[r2SCAN+U] Li₂Ni₃F₈ (C2/m): electron density-of-states effective mass = 11 m₀, effective conduction band density of states (300 K) = 8.7e+20 per cm³, energy of the next same-spin conduction band above the lowest conduction band = 0.00 eV, spin splitting between the conduction band edges = 0.70 eV, effective mass (holes) = 4.8 m₀, mdh* = 3.2 m₀
[r2SCAN] RaSi₆ON₈ (Imm2): electron density-of-states effective mass = 1.3 m₀, effective conduction band density of states (300 K) = 3.6e+19 per cm³, ΔE to next CB = 0.43 eV, effective mass (holes) = 2.5 m₀, mdh* = 2.8 m₀, effective valence band density of states (300 K) = 1.1e+20 per cm³
[r2SCAN+rVV10] Cs3NdDy2Te6 (C2/m): electron density-of-states effective mass = 1.2 m₀, effective conduction band density of states (300 K) = 3.3e+19 per cm³, ΔE to next CB = 0.27 eV, effective mass (holes) = 0.54 m₀, mdh* = 1.1 m₀, effective valence band density of states (300 K) = 2.8e+19 per cm³
[r2SCAN+rVV10] ZrH₂I₂Br₂ (C2/m): electron density-of-states effective mass = 3.1 m₀, effective conduction band density of states (300 K) = 1.3e+20 per cm³, ΔE to next CB = 1.52 eV, effective mass (holes) = 3.3 m₀, mdh* = 7.5 m₀, effective valence band density of states (300 K) = 5.2e+20 per cm³
[r2SCAN+U+rVV10] CsPbVBr₆ (C2): electron density-of-states effective mass = 8.0 m₀, effective conduction band density of states (300 K) = 5.7e+20 per cm³, energy of the next same-spin conduction band above the lowest conduction band = 1.24 eV, spin splitting between the conduction band edges = 1.29 eV, effective mass (holes) = 3.4 m₀, mdh* = 3.2 m₀
[r2SCAN+rVV10] C₉H₂₀Cl₂N₂O₅Pt (P1̄): electron density-of-states effective mass = 3.1 m₀, effective conduction band density of states (300 K) = 1.3e+20 per cm³, ΔE to next CB = 0.04 eV, mdh* = 15 m₀, effective valence band density of states (300 K) = 1.5e+21 per cm³, energy separation between the two highest valence bands = 0.05 eV
[r2SCAN] Sr₂HoCu₂GaO₇ (Ima2): electron density-of-states effective mass = 2.1 m₀, effective conduction band density of states (300 K) = 7.7e+19 per cm³, energy of the next same-spin conduction band above the lowest conduction band = 0.00 eV, effective mass (holes) = 0.58 m₀, mdh* = 2.3 m₀, effective valence band density of states (300 K) = 8.7e+19 per cm³
[r2SCAN+U] Rb₂WF₆ (P3̄m1): electron density-of-states effective mass = 5.9 m₀, effective conduction band density of states (300 K) = 3.6e+20 per cm³, energy of the next same-spin conduction band above the lowest conduction band = 2.15 eV, spin splitting between the conduction band edges = 0.88 eV, effective mass (holes) = 16 m₀, mdh* = 12 m₀